DFT results

Task: estimate the r2SCAN result for NbSi2 (P6222) (C40 structure, in tension along [0001], other stresses relaxed).
Answer: bond length d of the most stretched Si–Si pair at a tensile strain of 12.5% 2.798 angstrom and bond length d of the most stretched Si–Si pair at a tensile strain of 15% 2.846 angstrom

Q: What does r2SCAN give for VSi2 (vanadium disilicide) (P6222, no. 180) (C40 structure, in tension along [0001], other stresses relaxed) (remark: run without spin, though a magnetic state lies lower at the highest stress)?
A: The bond length d of the most stretched Si–Si pair at a tensile strain of 0% is 2.464 angstrom, the bond length d of the most stretched Si–Si pair at a tensile strain of 1% is 2.481 angstrom, the bond length d of the most stretched Si–Si pair at a tensile strain of 2.5% is 2.507 angstrom, the bond length d of the most stretched Si–Si pair at a tensile strain of 5% is 2.552 angstrom, the bond length d of the most stretched Si–Si pair at a tensile strain of 7.5% is 2.596 angstrom and the bond length d of the most stretched Si–Si pair at a tensile strain of 10% is 2.641 angstrom.

Task: estimate the r2SCAN result for TaSi2 (P6222) (C40 structure, in shear on (0001) along [-12-10], other stresses relaxed).
Answer: Si–Si distance for the most elongated Si–Si neighbor pair under 0% shear strain 2.547 angstrom, Si–Si distance for the most elongated Si–Si neighbor pair under 1.4% shear strain 2.557 angstrom, Si–Si distance for the most elongated Si–Si neighbor pair under 3.5% shear strain 2.573 angstrom, Si–Si distance for the most elongated Si–Si neighbor pair under 7% shear strain 2.605 angstrom, Si–Si distance for the most elongated Si–Si neighbor pair under 10.5% shear strain 2.644 angstrom and Si–Si distance for the most elongated Si–Si neighbor pair under 14% shear strain 2.690 angstrom